Calculated properties

At the DFT-r2SCAN level, Zn<sub>2</sub>Ga<sub>2</sub>Sn (I4/mmm, #139) shows a DOS at E<sub>F</sub> of 0.36 per eV per atom.